{"compound": "trigonal ordered Hg0.5Zn0.5S", "space_group": "#156", "system": "ε_biax = +1% in the (11-20) plane", "method": "r2SCAN meta-GGA", "mean atomic volume [Å3/atom]": 22.9}
{"compound": "TaWC2", "space_group": "P4/mmm", "system": "+3.6% biaxial strain in the (100) plane, other dimensions held", "method": "CHGNet 0.3.0 (machine-learned potential)", "strain energy Es [meV/atom]": 43.97, "mean biaxial stress (tension positive) [GPa]": 17.50}
{"compound": "monoclinic Ni5Ge3", "space_group": "#15", "system": "external pressure of 15 GPa", "method": "PET-OMAD-S (machine-learned potential)", "mean atomic volume [Å3/atom]": 11.1}
{"compound": "tetragonal Ga2FeRu", "space_group": "#123", "system": "external pressure of 6 GPa", "method": "MACE-MPA-0 (machine-learned potential)", "mean atomic volume [Å3/atom]": 13.0}